DFT results

Rb₂NaCaF₆ (space group Fm3̄m, No. 225)
functional: PET-OMAD-S (machine-learned potential)
softest optical mode frequency at q = 0 (negative if unstable): -69.25 cm⁻¹